Relaxed structures from a DFT study of these cases:
- N on O's site with added F near the interface of amorphous SiO2 on amorphous InGaZnO4
- N on O's site near the interface of amorphous SiO2 on amorphous InGaZnO4

They can include metastable forms and reference structures, such as a clean host or a free molecule. Learned potentials proposed many of the starting structures, and made any amorphous part.

A periodic cell (Ga20In20NO149Si35Zn20, charge +5), relaxed in r2SCAN:
245
Lattice="11 0 0 0 11 0 0 0 26.3236" pbc="T T T"
O 6.954 4.408 0.077
Si 9.335 9.986 0.157
Zn 8.852 1.98 0.322
O 7.634 9.864 0.289
O 6.688 1.762 0.39
Zn 0.49 5.565 0.383
O 4.537 10.171 0.449
O 1.618 7.222 0.542
O 9.794 0.427 0.609
O 2.131 2.473 0.616
O 4.665 3.682 0.557
Ga 6.226 0.026 0.734
In 5.465 5.693 0.926
O 9.606 5.872 0.886
O 1.877 10.276 0.9
O 6.696 7.354 1.142
O 10.047 8.915 1.206
Zn 3.045 3.819 1.844
In 8.672 7.386 1.84
Ga 0.833 8.415 1.77
O 9.086 3.095 1.935
In 1.952 1.028 2.061
O 1.077 4.562 2.08
Zn 4.455 9.431 2.535
O 5.987 10.848 2.566
Ga 10.677 3.466 2.682
O 4.255 5.375 2.659
O 2.398 8.409 2.904
Zn 7.756 2.361 2.995
O 10.806 7.234 2.991
O 5.95 2.807 3.208
O 0.469 1.879 3.259
O 3.115 2.468 3.375
O 3.291 10.852 3.362
Zn 3.612 6.982 3.627
O 8.116 8.521 3.607
Zn 0.788 5.73 3.652
Ga 5.472 4.475 3.803
O 6.913 5.642 3.825
Zn 7.389 10.277 3.808
O 0.15 9.809 3.949
In 4.935 1.157 3.987
O 8.472 0.911 4.159
O 5.022 8.292 4.165
Ga 2.017 9.776 4.196
O 10.307 4.386 4.343
In 10.511 0.676 4.634
In 9.935 8.192 4.64
Zn 6.763 7.424 4.705
O 2.299 6.06 4.844
Ga 2.401 2.107 5.074
In 8.382 4.911 5.144
O 4.62 4.562 5.443
O 6.279 10.937 5.372
O 1.541 0.474 5.479
O 7.105 3.346 5.636
O 2.633 8.951 5.723
O 4.05 1.708 5.839
O 8.643 6.882 5.753
Zn 5.071 9.327 5.941
O 1.707 3.493 6.117
In 7.708 1.452 6.184
Zn 10.774 3.593 6.178
O 0.11 7.436 6.224
Ga 1.9 7.351 6.171
O 9.954 1.811 6.318
Ga 3.003 4.853 6.301
O 8.863 9.579 6.465
Ga 5.555 3.663 6.781
O 6.258 7.954 6.869
N 9.868 10.254 6.924
O 9.384 4.675 7.145
In 2.084 10.35 7.246
Ga 9.9 6.503 7.31
O 2.821 6.369 7.395
O 4.266 10.152 7.541
Ga 4.357 0.995 7.6
O 5.94 1.933 7.568
O 6.449 5.022 7.732
Ga 7.636 8.641 7.846
O 3.8 3.873 7.856
O 9.731 10.656 8.07
O 2.554 1.167 8.213
O 8.27 2.221 8.299
Zn 10.139 1.799 8.364
Zn 5.625 6.698 8.376
Ga 7.877 4.094 8.526
O 9.027 7.663 8.478
Ga 2.323 2.928 8.602
O 1.448 8.969 8.557
O 0.476 3.142 8.837
O 0.224 6.117 8.788
In 2.256 7.069 9.333
O 7.028 9.579 9.296
Ga 6.617 1.634 9.385
O 4.328 7.745 9.44
O 4.931 0.765 9.643
Zn 4.769 4.259 9.831
Ga 10.737 4.585 9.774
In 4.835 9.679 9.754
O 6.537 3.432 9.913
O 8.895 4.875 9.861
Zn 10.242 7.488 9.983
O 3.174 3.075 10.278
Zn 1.137 9.809 10.325
O 6.256 6.255 10.397
O 3.443 5.688 10.597
O 10.509 10.839 10.558
O 7.655 0.94 10.722
In 8.486 10.087 10.781
O 0.953 7.887 10.9
O 2.965 10.196 11.018
Ga 7.862 5.817 11.158
In 3.47 1.257 11.258
O 9.779 2.698 11.402
O 0.544 5.01 11.384
Ga 4.782 6.812 11.388
O 9.028 7.203 11.493
Zn 2.365 4.29 11.57
Ga 10.767 1.196 11.873
In 7.672 2.681 11.867
O 1.491 1.825 12.056
O 5.551 2.168 12.146
O 4.936 8.597 12.063
O 7.566 4.652 12.559
O 7.744 9.585 12.633
Zn 10.435 4.004 12.7
In 0.501 6.861 12.672
In 3.026 9.298 13.044
O 4.732 5.789 13.08
O 10.017 0.113 13.231
Zn 8.666 7.957 13.314
O 3.671 0.951 13.385
O 2.468 7.075 13.374
O 2.524 4.356 13.494
O 10.507 8.482 13.542
Si 5.222 1.48 13.601
Ga 5.993 9.226 13.561
O 10.175 5.655 13.718
O 6.127 0.126 13.796
Zn 8.08 0.231 13.832
O 1.418 10.283 13.79
Si 3.302 5.746 13.933
O 8.287 2.168 13.986
In 1.978 2.202 14.124
O 10.888 2.753 14.104
In 6.13 4.406 14.112
Si 10.878 9.971 14.075
O 7.009 7.862 14.362
O 5.356 2.637 14.687
O 4.349 9.206 14.656
Si 9.52 2.619 14.998
Si 9.85 5.54 15.333
O 9.138 4.099 15.545
O 3.618 5.759 15.499
O 10.286 10.068 15.572
O 6.519 5.547 15.656
O 8.861 6.763 15.717
Si 7.232 6.953 15.742
O 2.177 2.209 16.077
O 0.258 5.659 16.086
O 9.805 1.574 16.177
Si 4.191 9.795 16.214
O 2.869 10.687 16.413
O 5.502 10.686 16.405
O 7.979 10.819 16.581
Si 9.582 0.039 16.669
O 4.595 3.824 17.007
Si 3.78 5.204 17.043
O 6.696 7.746 17.022
Si 2.594 1.122 17.182
O 4.223 8.594 17.269
Si 6.625 0.261 17.396
O 6.466 1.871 17.451
O 2.283 5.032 17.634
Si 0.747 5.534 17.632
Si 5.351 7.641 17.946
O 3.931 1.527 18.007
Si 5.113 2.63 17.96
O 4.66 6.193 17.968
O 10.146 10.732 18.124
O 1.431 0.969 18.276
O 0.649 7.013 18.283
O 10.736 4.523 18.392
O 6.531 10.634 18.885
Si 0.052 0.72 19.052
O 10.151 2.057 19.194
O 5.468 3.213 19.424
O 5.842 8.14 19.405
Si 10.433 3.566 19.666
O 2.64 8.091 19.681
Si 1.173 7.401 19.757
Si 5.908 9.655 20.019
O 3.203 4.143 20.372
O 4.363 9.975 20.404
O 0.344 0.068 20.485
O 0.181 8.434 20.509
O 0.744 3.486 20.599
O 9.177 4.119 20.56
O 1.296 6.035 20.609
Si 4.768 3.934 20.667
O 5.375 5.42 20.917
Si 3.348 8.837 20.94
Si 1.816 4.581 21.048
Si 0.627 9.75 21.36
O 6.72 9.74 21.41
O 4.071 7.676 21.84
O 2.185 9.579 21.785
O 4.951 3.044 22.012
Si 8.85 3.934 22.127
Si 5.052 6.431 22.129
O 7.547 3.033 22.407
O 6.483 7.029 22.566
O 1.971 4.625 22.656
O 10.805 9.875 22.735
O 10.181 3.335 22.835
O 6.064 0.856 22.886
Si 6.129 2.453 22.935
O 8.588 5.368 22.923
O 8.941 8.033 22.874
Si 6.721 10.385 22.905
Si 7.932 6.833 23.194
O 8.295 10.581 23.277
O 4.421 5.519 23.356
Si 9.447 9.471 23.45
Si 2.992 4.908 23.847
O 5.982 9.519 24.065
Si 10.586 3.284 24.39
O 5.862 2.912 24.486
O 0.746 2.193 24.69
O 3.043 3.494 24.683
O 2.405 6.118 24.788
O 7.694 6.81 24.829
O 10.909 4.753 25.044
O 9.728 9.369 25.049
O 9.126 3.008 25.117
O 2.938 0.722 25.215
O 2.782 8.922 25.182
Si 2.243 2.225 25.318
In 8.732 5.09 25.531
In 6.306 8.264 25.588
Si 2.809 7.374 25.713
Si 3.02 10.299 26.014
Si 5.971 3.129 26.066
O 4.371 7.165 26.193

A periodic cell (Ga20In20NO149Si35Zn20, charge +4, net moment 1 μB), relaxed in r2SCAN:
245
Lattice="11 0 0 0 11 0 0 0 26.3236" pbc="T T T"
Si 9.305 9.931 0.149
O 6.91 4.351 0.163
O 6.646 1.703 0.348
O 7.603 9.801 0.253
Zn 8.82 1.939 0.365
Zn 0.459 5.572 0.484
O 4.494 10.148 0.466
O 9.746 0.373 0.614
O 4.609 3.627 0.565
O 1.575 7.224 0.592
O 2.063 2.411 0.67
Ga 6.2 10.969 0.725
In 5.409 5.654 0.935
O 1.835 10.228 0.942
O 9.577 5.817 1.022
O 6.681 7.293 1.123
O 10.013 8.85 1.178
Zn 3.019 3.768 1.884
In 8.642 7.373 1.894
Ga 0.833 8.473 1.859
O 9.117 3.06 1.962
In 1.923 0.969 2.129
O 1.084 4.532 2.134
Zn 4.482 9.371 2.549
O 6.01 10.792 2.555
O 4.274 5.324 2.682
Ga 10.697 3.421 2.754
O 2.534 8.356 2.883
O 10.855 7.22 3.033
Zn 7.801 2.356 3.075
O 5.978 2.776 3.2
O 0.487 1.847 3.361
O 3.124 2.431 3.393
O 3.345 10.83 3.361
O 8.145 8.511 3.618
Zn 0.799 5.702 3.723
Zn 3.671 6.934 3.664
O 0.308 9.786 3.688
Ga 5.52 4.444 3.8
O 6.957 5.616 3.84
Zn 7.423 10.271 3.813
In 4.969 1.126 3.996
O 8.504 0.901 4.169
O 5.078 8.247 4.198
Ga 2.109 9.714 4.175
O 10.351 4.34 4.41
In 10.523 0.552 4.691
In 9.991 8.21 4.66
Zn 6.814 7.403 4.752
O 2.365 6.001 4.865
Ga 2.391 2.063 5.079
In 8.434 4.898 5.157
O 4.675 4.508 5.441
O 6.288 10.912 5.355
O 1.565 0.398 5.47
O 7.196 3.282 5.641
O 2.665 8.898 5.725
O 4.045 1.654 5.838
O 8.655 6.898 5.76
Zn 5.111 9.321 5.944
O 9.684 9.908 6.001
In 7.81 1.366 6.24
O 1.744 3.442 6.172
O 0.164 7.276 6.17
Ga 1.952 7.295 6.193
Zn 10.789 3.495 6.311
Ga 3.058 4.803 6.308
O 10.037 1.712 6.409
Ga 5.64 3.63 6.761
O 6.269 7.943 6.895
N 8.857 10.109 7.062
O 9.396 4.67 7.152
In 2.117 10.334 7.22
Ga 9.924 6.487 7.313
O 2.877 6.322 7.421
Ga 4.384 0.987 7.596
O 5.982 1.904 7.553
O 4.297 10.14 7.556
O 6.481 5.009 7.727
O 3.853 3.822 7.845
Ga 7.654 8.674 7.828
O 9.505 10.505 8.124
O 2.587 1.136 8.234
O 8.323 2.233 8.336
Zn 5.672 6.709 8.394
Zn 10.176 1.503 8.485
Ga 7.944 4.098 8.49
O 9.004 7.617 8.467
O 1.485 8.932 8.505
Ga 2.312 2.911 8.555
O 0.474 3.126 8.812
O 0.24 6.099 8.819
In 2.257 7.054 9.334
O 7.03 9.566 9.318
Ga 6.67 1.673 9.363
O 4.329 7.765 9.474
O 4.996 0.776 9.653
Zn 4.766 4.256 9.747
Ga 10.739 4.528 9.813
O 8.904 4.907 9.848
In 4.887 9.692 9.761
O 6.549 3.463 9.913
Zn 10.262 7.515 9.922
O 10.702 0.234 10.151
O 3.189 3.088 10.236
Zn 1.199 9.909 10.189
O 6.309 6.351 10.393
O 3.479 5.692 10.584
In 8.614 10.217 10.591
O 7.724 1.02 10.732
O 0.936 8.017 10.86
O 2.959 10.277 11.05
Ga 7.903 5.86 11.129
In 3.578 1.317 11.252
O 9.872 2.885 11.342
Ga 4.794 6.865 11.348
O 0.613 5.066 11.377
O 9.159 7.151 11.513
Ga 10.903 1.38 11.644
Zn 2.413 4.288 11.562
In 7.717 2.784 11.812
O 1.594 1.951 12.066
O 5.575 2.196 12.136
O 4.936 8.659 12.056
O 7.8 9.613 12.433
O 7.567 4.718 12.552
In 0.501 6.927 12.594
O 10.13 0.061 12.726
Zn 10.571 4.067 12.75
O 4.733 5.87 13.07
In 3.017 9.418 13.071
Zn 8.699 8.039 13.214
O 2.462 7.159 13.349
O 3.74 0.967 13.414
O 2.546 4.416 13.495
O 10.553 8.541 13.538
Ga 6.023 9.288 13.498
Zn 8.208 0.206 13.589
Si 5.302 1.501 13.599
O 10.247 5.717 13.727
O 6.226 0.151 13.763
O 8.361 2.121 13.856
Si 3.295 5.829 13.91
Si 10.84 10.092 13.875
O 1.402 10.42 13.904
In 2.015 2.203 14.136
O 10.904 2.744 14.126
In 6.121 4.48 14.084
O 7.101 8.022 14.357
O 4.386 9.296 14.65
O 5.474 2.663 14.679
Si 9.482 2.664 14.937
O 9.835 10.402 15.143
Si 9.837 5.573 15.308
O 9.036 4.158 15.39
O 3.593 5.852 15.484
O 6.487 5.693 15.579
O 8.879 6.808 15.724
Si 7.258 7.062 15.714
O 2.187 2.287 16.091
O 0.212 5.553 16.123
O 9.645 1.726 16.221
Si 4.253 9.889 16.205
O 2.936 10.791 16.408
O 5.572 10.77 16.421
Si 9.523 0.154 16.584
O 4.664 3.925 16.953
Si 3.791 5.276 17.011
O 6.713 7.818 17.017
O 8.019 10.815 16.972
Si 2.672 1.218 17.186
O 4.244 8.688 17.265
Si 6.598 0.344 17.527
O 6.532 1.964 17.497
O 2.31 5.029 17.621
Si 0.739 5.419 17.65
O 10.521 10.695 17.738
Si 5.178 2.754 17.94
O 4.649 6.276 17.945
Si 5.36 7.714 17.93
O 4.021 1.633 17.969
O 0.562 6.879 18.33
O 1.599 1.085 18.37
O 10.806 4.335 18.403
Si 0.172 0.623 18.915
O 6.308 10.773 19.013
O 10.168 1.876 19.143
O 5.476 3.349 19.408
O 5.822 8.201 19.402
Si 10.453 3.377 19.664
Si 1.064 7.248 19.816
O 2.529 7.951 19.758
Si 5.761 9.686 20.08
O 0.345 10.839 20.291
O 3.168 4.11 20.413
O 4.197 9.901 20.45
O 9.178 3.922 20.525
O 0.74 3.299 20.64
O 1.166 5.872 20.647
O 0.054 8.257 20.574
Si 4.744 3.961 20.689
O 5.319 5.451 20.976
Si 3.221 8.741 21.001
Si 1.757 4.449 21.098
Si 0.508 9.628 21.325
O 6.564 9.748 21.476
O 2.038 9.453 21.839
O 3.98 7.636 21.927
O 4.957 3.032 21.997
Si 8.822 3.884 22.1
Si 4.976 6.407 22.223
O 7.542 2.96 22.428
O 10.629 9.927 22.629
O 1.912 4.534 22.704
O 8.513 5.373 22.716
O 6.382 7.024 22.708
O 10.148 3.369 22.881
O 8.842 8.026 22.876
O 5.96 0.854 22.977
Si 6.101 2.448 22.966
Si 6.597 10.374 22.977
Si 7.89 6.777 23.191
O 8.171 10.559 23.337
O 4.344 5.456 23.409
Si 9.346 9.467 23.445
Si 2.914 4.856 23.907
O 5.867 9.502 24.134
Si 10.527 3.284 24.442
O 5.836 2.968 24.493
O 0.675 2.178 24.734
O 2.975 3.448 24.745
O 2.329 6.085 24.823
O 7.725 6.706 24.834
O 9.718 9.361 25.02
O 10.847 4.739 25.133
O 2.86 0.677 25.246
O 9.064 2.986 25.153
O 2.735 8.886 25.208
Si 2.168 2.179 25.376
In 6.297 8.187 25.579
In 8.701 5.041 25.687
Si 2.752 7.342 25.753
Si 5.927 3.087 26.09
Si 2.977 10.257 26.05
O 4.327 7.114 26.19

A periodic cell (Ga20In20NO149Si35Zn20, charge +3), relaxed in r2SCAN:
245
Lattice="11 0 0 0 11 0 0 0 26.3236" pbc="T T T"
O 6.904 4.41 0.081
Si 9.286 9.962 0.162
O 7.583 9.855 0.255
O 6.656 1.764 0.381
Zn 8.807 2 0.433
O 4.546 10.155 0.382
Zn 0.431 5.583 0.463
O 9.739 0.415 0.572
O 4.62 3.675 0.554
O 1.53 7.26 0.579
Ga 6.201 0.034 0.738
O 2.12 2.447 0.66
In 5.414 5.688 0.935
O 9.544 5.888 0.923
O 1.877 10.287 0.92
O 6.648 7.348 1.164
O 9.978 8.901 1.228
Zn 3.02 3.793 1.895
In 8.619 7.378 1.917
Ga 0.779 8.463 1.891
O 9.053 3.121 2.02
In 1.923 1.001 2.122
O 1.047 4.539 2.111
O 5.987 10.81 2.545
Zn 4.511 9.376 2.573
O 4.254 5.333 2.681
Ga 10.67 3.419 2.764
O 2.462 8.359 2.89
O 10.783 7.218 3.057
Zn 7.762 2.382 3.158
O 5.923 2.792 3.186
O 0.422 1.816 3.297
O 3.341 10.83 3.34
O 3.082 2.445 3.412
Zn 3.619 6.937 3.645
Zn 0.763 5.702 3.697
O 8.108 8.505 3.655
O 0.282 9.782 3.715
Ga 5.504 4.46 3.811
Zn 7.389 10.27 3.817
O 6.947 5.622 3.871
In 4.948 1.133 4.018
O 8.473 0.886 4.16
O 5.037 8.221 4.162
Ga 2.093 9.741 4.172
O 10.358 4.357 4.411
In 10.494 0.561 4.703
In 9.96 8.254 4.696
Zn 6.789 7.395 4.785
O 2.293 6.023 4.87
Ga 2.405 2.084 5.12
In 8.434 4.881 5.189
O 6.207 10.887 5.307
O 1.562 0.415 5.453
O 4.663 4.515 5.455
O 7.195 3.25 5.592
O 2.696 8.929 5.719
O 8.762 6.85 5.757
O 4.041 1.648 5.877
Zn 5.081 9.319 5.924
O 9.65 9.963 6.071
O 1.757 3.48 6.171
Ga 1.957 7.322 6.181
In 7.81 1.335 6.265
Zn 10.818 3.55 6.315
O 10.056 1.794 6.356
Ga 3.068 4.828 6.356
O 0.18 7.606 6.365
Ga 5.662 3.633 6.758
O 6.309 7.95 6.809
N 8.66 10.385 7.037
O 9.409 4.677 7.182
In 2.229 10.394 7.198
O 2.936 6.39 7.392
Ga 9.94 6.474 7.383
O 6.013 1.924 7.545
O 4.327 10.152 7.569
Ga 4.429 1.009 7.677
O 6.511 5.029 7.692
Ga 7.641 8.801 7.747
O 3.843 3.829 7.871
Zn 10.614 9.014 8.04
O 2.6 1.154 8.24
O 9.448 10.649 8.219
O 9.111 7.838 8.348
Zn 10.127 1.601 8.405
O 8.313 2.291 8.354
Zn 5.712 6.736 8.392
O 1.423 9.076 8.547
Ga 2.298 2.912 8.59
Ga 7.919 4.122 8.557
O 0.399 6.069 8.644
O 0.453 3.112 8.799
O 6.974 9.486 9.326
Ga 6.717 1.644 9.393
In 2.284 7.004 9.374
O 4.335 7.744 9.41
O 5.021 0.799 9.637
Ga 10.786 4.651 9.685
Zn 4.769 4.186 9.775
O 8.954 4.953 9.841
In 4.875 9.675 9.82
O 6.559 3.456 9.904
O 3.163 3.05 10.261
O 6.389 6.379 10.372
Zn 1.252 9.86 10.428
O 10.609 10.863 10.477
O 3.553 5.62 10.553
In 8.56 10.031 10.631
O 7.742 0.938 10.751
O 3.088 10.286 10.999
Ga 8.015 5.97 11.136
O 1.546 8.044 11.11
In 3.532 1.298 11.306
O 0.614 5.052 11.29
Ga 4.853 6.777 11.338
O 9.837 2.741 11.383
Zn 2.408 4.297 11.555
O 9.185 7.29 11.573
Ga 10.798 1.214 11.803
In 7.735 2.781 11.807
O 4.912 8.554 12.03
O 1.505 1.829 12.057
O 5.619 2.26 12.159
In 0.27 6.957 12.371
O 7.584 4.753 12.492
O 7.686 9.608 12.483
Zn 10.6 3.994 12.671
In 2.881 8.985 12.891
O 10.052 0.109 13.138
O 4.669 5.812 13.068
Zn 8.63 8.073 13.302
O 3.716 1.137 13.43
O 2.292 6.943 13.429
Zn 8.078 0.262 13.53
O 2.556 4.257 13.475
Ga 5.916 9.292 13.51
Si 5.284 1.575 13.619
O 10.5 8.502 13.585
O 10.276 5.624 13.669
O 1.461 10.253 13.703
O 6.127 0.169 13.758
O 8.31 2.162 13.883
Si 3.225 5.698 13.924
In 6.145 4.485 14.014
Si 10.915 10 14.029
In 1.979 2.185 14.137
O 10.897 2.744 14.128
O 6.985 8.016 14.386
O 4.25 9.245 14.549
O 5.517 2.702 14.719
Si 9.482 2.632 14.944
Si 9.841 5.544 15.239
O 9.07 4.125 15.441
O 3.568 5.69 15.489
O 10.333 10.184 15.529
O 6.454 5.64 15.575
O 8.844 6.779 15.592
Si 7.219 7.014 15.692
O 2.122 2.166 16.109
O 0.187 5.607 16.108
Si 4.141 9.774 16.122
O 9.68 1.632 16.183
O 5.457 10.666 16.344
O 2.823 10.644 16.434
Si 9.541 0.075 16.626
O 7.955 10.766 16.601
O 4.548 3.788 17.032
Si 3.74 5.172 17.03
O 6.728 7.722 17.047
Si 2.559 1.08 17.198
O 4.223 8.543 17.151
Si 6.581 0.221 17.35
O 6.431 1.832 17.445
O 2.244 5.016 17.646
Si 0.698 5.494 17.633
O 4.633 6.171 17.937
Si 5.332 7.617 17.891
O 3.907 1.478 18.014
Si 5.082 2.587 17.959
O 10.124 10.746 18.078
O 1.424 0.94 18.332
O 0.593 6.976 18.285
O 10.711 4.49 18.439
O 6.451 10.604 18.846
Si 0.016 0.69 19.049
O 10.123 2.029 19.23
O 5.433 3.163 19.433
O 5.758 8.122 19.375
Si 10.397 3.536 19.706
Si 1.137 7.363 19.746
O 2.59 8.083 19.657
Si 5.847 9.633 19.988
O 3.15 4.047 20.397
O 4.31 9.959 20.407
O 0.264 0.004 20.479
O 0.136 8.371 20.521
O 9.141 4.084 20.607
O 1.303 6.001 20.596
O 0.691 3.462 20.664
Si 4.722 3.875 20.674
O 5.291 5.376 20.917
Si 3.3 8.811 20.925
Si 1.785 4.547 21.073
Si 0.571 9.698 21.359
O 6.676 9.732 21.37
O 4.018 7.645 21.821
O 2.134 9.546 21.774
O 4.928 2.999 22.023
Si 4.996 6.4 22.124
Si 8.814 3.902 22.175
O 7.521 2.981 22.437
O 6.444 6.984 22.517
O 1.937 4.641 22.678
O 10.762 9.816 22.741
O 6.029 0.814 22.916
O 10.14 3.322 22.903
O 8.893 7.984 22.889
Si 6.681 10.337 22.884
Si 6.096 2.412 22.96
O 8.527 5.334 22.961
Si 7.862 6.803 23.212
O 8.256 10.534 23.255
O 4.375 5.516 23.376
Si 9.402 9.424 23.462
Si 2.943 4.918 23.886
O 5.951 9.425 24.005
O 5.814 2.9 24.494
Si 10.54 3.287 24.464
O 2.99 3.499 24.71
O 0.704 2.199 24.751
O 2.359 6.128 24.825
O 7.595 6.792 24.837
O 10.867 4.763 25.098
O 9.684 9.331 25.055
O 2.905 0.724 25.216
O 9.088 3.011 25.197
O 2.732 8.924 25.198
Si 2.209 2.223 25.364
In 8.687 5.106 25.572
In 6.232 8.281 25.628
Si 2.733 7.387 25.767
Si 3 10.302 26.026
Si 5.932 3.123 26.077
O 4.298 7.169 26.244

A periodic cell (FGa20In20NO149Si35Zn20, charge +4), relaxed in r2SCAN:
246
Lattice="11 0 0 0 11 0 0 0 26.3236" pbc="T T T"
O 6.837 4.487 0.032
Si 9.312 9.998 0.116
Zn 8.748 1.969 0.236
O 7.641 10.018 0.235
O 6.7 1.833 0.319
O 4.492 10.273 0.319
Zn 0.552 5.705 0.446
O 1.636 7.365 0.534
Ga 6.149 0.1 0.611
O 9.901 0.463 0.552
O 4.614 3.619 0.645
O 1.902 2.405 0.674
O 1.741 10.261 0.692
In 5.433 5.789 0.956
O 6.846 7.341 1.039
O 10.003 8.913 1.108
O 9.642 5.769 1.167
In 0.79 0.877 1.613
Ga 0.891 8.632 1.803
O 9.154 2.962 1.865
Zn 2.927 3.76 1.862
In 8.743 7.425 2.008
O 1.123 4.74 2.124
O 5.963 0.018 2.417
Zn 4.392 9.622 2.525
Ga 10.559 3.844 2.616
O 4.276 5.514 2.638
O 2.543 8.644 2.805
Zn 7.843 2.431 3.047
O 3.263 0.186 3.106
O 10.839 7.554 3.088
O 0.416 10.383 3.158
O 0.408 2.204 3.352
O 6.151 2.947 3.632
O 3.341 2.95 3.642
Zn 3.622 7.164 3.609
O 8.105 8.672 3.618
Zn 7.214 10.342 3.736
In 4.778 1.38 3.764
Ga 5.426 4.651 3.835
O 6.95 5.719 3.87
Zn 0.674 5.981 3.943
Ga 2.086 10.137 4.01
O 5.061 8.409 4.129
O 10.151 4.675 4.205
O 8.373 1.006 4.306
Ga 1.864 2.517 4.609
In 10.444 0.66 4.664
O 2.338 6.404 4.821
Zn 6.767 7.552 4.841
In 9.86 8.376 4.798
O 5.848 0.02 5.046
In 8.377 4.971 5.238
O 1.557 0.849 5.401
O 4.716 4.883 5.492
O 2.497 9.342 5.588
O 1.596 3.89 5.825
O 8.543 6.978 5.756
Zn 4.835 9.458 5.895
O 10.116 10.067 5.939
O 0.132 7.154 5.99
In 7.095 1.376 6.081
Ga 2.98 5.183 6.144
Ga 1.843 7.778 6.336
O 7.356 3.479 6.411
O 10.213 2.095 6.481
O 5.105 2.108 6.66
O 6.245 8.343 6.863
Zn 0.085 3.939 6.956
Ga 5.388 3.928 6.958
N 9.223 1.712 7.187
O 9.399 4.877 7.255
O 3.096 6.745 7.263
Ga 9.86 6.765 7.339
In 2.017 10.764 7.289
O 4.063 10.189 7.583
O 3.629 4.244 7.711
O 6.718 0.205 7.824
O 6.271 5.311 7.881
Zn 5.189 6.945 7.877
Zn 10.389 9.674 7.898
Ga 4.684 0.867 7.955
O 1.35 8.769 7.976
O 9.081 8.226 8.126
Ga 7.437 9.163 8.088
Ga 7.784 4.309 8.325
O 2.886 1.437 8.445
O 9.216 2.08 8.359
O 0.268 6.254 8.606
O 0.467 0.127 8.69
Ga 2.586 3.228 8.737
O 0.704 3.453 8.854
F 8.782 10.521 8.908
O 6.772 2.945 9.275
In 2.154 7.193 9.271
Ga 7.003 1.074 9.475
O 4.346 7.659 9.467
Ga 10.671 4.898 9.649
O 5.096 0.689 9.829
Zn 10.966 1.693 9.75
O 8.806 4.875 9.836
O 6.852 9.051 9.846
In 4.827 9.55 10.05
Zn 0.947 9.886 10.263
O 3.458 3.223 10.424
Zn 5.382 3.777 10.456
O 3.038 5.88 10.642
O 6.08 5.61 10.778
In 3.16 1.163 10.854
O 2.934 10.105 10.878
O 7.662 0.653 11.083
O 1.28 8.109 11.059
In 8.429 9.624 11.148
Ga 4.61 6.648 11.195
O 10.34 10.399 11.185
O 1.184 1.51 11.319
O 0.428 5.011 11.298
Ga 7.877 5.738 11.268
O 9.851 2.388 11.452
Zn 2.323 4.394 11.536
O 8.86 7.243 11.689
O 4.77 8.381 12.038
In 7.883 2.44 12.123
O 5.732 2.686 12.188
Ga 10.748 0.855 12.341
In 0.166 6.926 12.356
Zn 10.621 3.812 12.62
O 7.751 4.495 12.648
In 2.703 8.97 12.774
O 3.49 1.268 12.945
O 4.449 5.73 13.06
O 7.507 9.421 13.107
Si 5.031 1.691 13.362
O 2.266 4.344 13.499
O 2.153 6.998 13.486
O 5.942 0.422 13.607
O 10.343 5.445 13.641
Zn 8.514 7.747 13.623
Ga 5.793 8.841 13.56
O 1.266 10.149 13.696
O 9.804 10.915 13.691
In 5.939 4.424 13.829
O 10.373 8.277 13.761
O 0.085 2.346 13.918
Si 3.06 5.738 13.962
Zn 7.77 0.114 14.217
O 8.389 2.03 14.16
O 6.653 7.325 14.323
Si 10.81 9.748 14.278
In 2.396 2.443 14.381
O 4.715 2.8 14.508
O 4.217 9.202 14.503
Si 9.77 2.372 14.985
Si 9.962 5.391 15.214
O 3.48 5.653 15.516
O 8.742 6.458 15.47
O 9.575 3.866 15.557
O 6.504 5.029 15.652
Si 7.102 6.492 15.688
O 10.471 9.787 15.874
O 0.235 5.805 16.095
Si 4.215 9.719 16.078
O 10.061 1.374 16.204
O 5.58 10.564 16.247
O 2.015 2.096 16.272
O 2.926 10.624 16.377
O 8.026 10.842 16.452
Si 9.665 10.896 16.732
O 6.72 7.343 16.993
O 4.395 3.713 17.066
Si 3.657 5.134 17.067
O 4.328 8.491 17.105
Si 6.626 0.216 17.285
Si 2.558 0.958 17.265
O 6.363 1.812 17.378
Si 0.659 5.598 17.638
O 2.17 5.026 17.692
Si 5.363 7.508 17.879
Si 5.026 2.55 17.98
O 4.565 6.115 17.978
O 3.896 1.389 18.085
O 1.422 0.608 18.341
O 0.59 7.058 18.324
O 9.97 10.686 18.285
O 10.633 4.597 18.389
O 6.578 10.566 18.762
Si 0.008 0.645 19.104
O 10.265 2.071 19.09
O 5.873 8.095 19.304
O 5.419 3.178 19.419
Si 10.423 3.572 19.622
O 2.64 8.102 19.635
Si 1.166 7.437 19.771
Si 5.941 9.613 19.916
O 4.4 9.953 20.283
O 3.194 4.211 20.407
O 9.114 3.982 20.502
O 0.206 8.499 20.519
O 0.253 0.129 20.604
O 0.723 3.558 20.574
Si 4.757 3.942 20.667
O 1.296 6.101 20.668
O 5.418 5.407 20.941
Si 3.379 8.848 20.872
Si 1.793 4.629 21.072
O 6.726 9.747 21.321
Si 0.671 9.789 21.391
O 2.253 9.646 21.718
O 4.092 7.685 21.777
O 4.918 3.031 21.997
Si 8.811 3.966 22.081
Si 5.045 6.431 22.137
O 7.509 3.097 22.467
O 1.917 4.62 22.689
O 8.591 5.472 22.66
O 6.438 7.044 22.668
O 10.146 3.443 22.845
O 8.899 8.111 22.797
O 10.915 9.824 22.805
Si 6.792 10.42 22.809
O 6.089 0.872 22.85
Si 6.094 2.472 22.942
Si 7.959 6.858 23.141
O 8.384 10.678 23.068
O 4.357 5.525 23.335
Si 9.463 9.523 23.373
Si 2.928 4.964 23.879
O 6.154 9.549 24.021
Si 10.524 3.421 24.405
O 5.742 2.918 24.481
O 0.656 2.297 24.697
O 2.944 3.599 24.804
O 2.374 6.213 24.778
O 7.839 6.804 24.788
O 9.652 9.46 24.979
O 9.069 3.12 25.131
O 10.841 4.873 25.113
O 2.825 8.985 25.073
O 2.853 0.818 25.154
Si 2.14 2.293 25.365
In 6.405 8.266 25.535
Si 2.82 7.473 25.693
In 8.721 5.164 25.753
Si 2.976 10.375 25.924
Si 5.886 3.175 26.058
O 4.402 7.23 26.132
